DFT results

TiP4 [C2/c] by PBEsol -> formation energy -0.5 eV per atom
Zn2NBr [Pna2_1] by PET-OMAD-S (machine-learned potential) -> formation energy -0.5 eV per atom
Sr2CaV2O8 [Cm] by HSE06 -> formation energy -3.0 eV per atom
HfSeH2 [R-3m] by PBEsol (remark: doubtful: it includes the strain energy of another functional's geometry) -> formation energy -0.8 eV per atom
La3Rh2In3 [P-62m] by PET-OMat-S (machine-learned potential) -> formation energy -0.6 eV per atom
Mn2Pt5Zn [Pbam] by HSE06 (remark: doubtful: it includes the strain energy of another functional's geometry) -> formation energy -0.7 eV per atom
Pd5Pt7Al4 [Amm2] by PET-OMat-S (machine-learned potential) -> formation energy -0.7 eV per atom
In2GaAsSb2 [I-4m2] by MACE-MPA-0 (machine-learned potential) -> formation energy -0.2 eV per atom